DFT results

compound	system	theory	remark	result
6 In atoms clustered on an α-cristobalite SiO2(101) surface having 4.9 single surface hydroxyls (one OH per Si) per nm²	lowest form found, unreacted with the surface	rev-vdW-DF2	the same calculation in r2SCAN+rVV10 missed its lab check; a larger cell may hold a lower, longer shape	fragmentation energy into adsorbed clusters of 4 and 2 atoms 2.15 eV
Ru_6/WC(0001)-W (clean surface, W-terminated)	lowest form found, unreacted with the surface	r2SCAN+rVV10	this method missed its lab check; a larger cell may hold a lower, longer shape	fragmentation energy into adsorbed clusters of 4 and 2 atoms 1.64 eV
a 6-atom Al cluster on Pt(111)	lowest form found, unreacted with the surface	RPBE	the same calculation in r2SCAN+rVV10 missed its lab check; a larger cell may hold a lower, longer shape; rests on an intact structure that is metastable against reacting with the surface	fragmentation energy into adsorbed clusters of 4 and 2 atoms -0.38 eV
Ru_6/1T-SnS2 (monolayer)	lowest form found, unreacted with the surface	r2SCAN+rVV10	this method missed its lab check; a much lower form may have been missed; a larger cell may hold a lower, longer shape; rests on an intact structure that is metastable against reacting with the surface	fragmentation energy into adsorbed clusters of 4 and 2 atoms 0.53 eV; fragmentation energy into adsorbed clusters of 3 and 3 atoms 2.86 eV
Ru cluster with 6 atoms on Ru(0001)	lowest form found, unreacted with the surface	r2SCAN+rVV10	this method missed its lab check; a larger cell may hold a lower, longer shape	fragmentation energy into adsorbed clusters of 4 and 2 atoms 1.73 eV
6-atom Mo cluster on bare Si0.5Ge0.5(100), with buckled dimers (p(2×2))	lowest form found, unreacted with the surface	r2SCAN+rVV10	this method missed its lab check; may include a change of the surface itself; an atom lies within the surface; a much lower form may have been missed; a larger cell may hold a lower, longer shape; rests on an intact structure that is metastable against reacting with the surface	fragmentation energy into adsorbed clusters of 4 and 2 atoms 0.56 eV
6-atom Ru cluster on a free-standing MoS2 monolayer with 1/16 of the top-layer S atoms removed	lowest form found, unreacted with the surface	DFT (PBEsol)	the same calculation in r2SCAN+rVV10 missed its lab check; each separated part has a vacancy of its own; rests on an intact structure that is metastable against reacting with the surface	fragmentation energy into adsorbed clusters of 4 and 2 atoms 1.05 eV
GaN(10-10)-supported W_6 cluster (bare support)	lowest form found, unreacted with the surface	r2SCAN+rVV10	this method missed its lab check; a larger cell may hold a lower, longer shape; rests on an intact structure that is metastable against reacting with the surface; the flat form isn't level	fragmentation energy into adsorbed clusters of 4 and 2 atoms 3.13 eV
Ta_6 cluster on TiN(111) with O at 100% of the next-layer N sites	lowest form found, unreacted with the surface	r2SCAN+rVV10	this method missed its lab check; a much lower form may have been missed; a larger cell may hold a lower, longer shape; rests on an intact structure that is metastable against reacting with the surface; an idealized termination	fragmentation energy into adsorbed clusters of 4 and 2 atoms 3.73 eV
Pt6 cluster adsorbed on the bare (100) surface of distorted cubic TaN	lowest form found, unreacted with the surface	r2SCAN+rVV10	this method missed its lab check; rests on an intact structure that is metastable against reacting with the surface; the slab's magnetism may be an artefact; a soft, vacancy-free slab, unlike the real crystal	fragmentation energy into adsorbed clusters of 4 and 2 atoms 2.01 eV
cluster of 6 Mo atoms on a WSe2 monolayer	lowest form found, unreacted with the surface	DFT (PBEsol)	the same calculation in r2SCAN+rVV10 missed its lab check; rests on an intact structure that is metastable against reacting with the surface	fragmentation energy into adsorbed clusters of 4 and 2 atoms 5.43 eV
a 6-atom Ir cluster on β-Si3N4(10-10) with 4.5 NH2 and 4.5 NH per nm²	lowest form found, unreacted with the surface	DFT (PBEsol)	the same calculation in r2SCAN+rVV10 missed its lab check; may include a change of the surface itself; an atom lies within the surface; rests on an intact structure that is metastable against reacting with the surface	fragmentation energy into adsorbed clusters of 4 and 2 atoms 3.91 eV; fragmentation energy into adsorbed clusters of 3 and 3 atoms 4.36 eV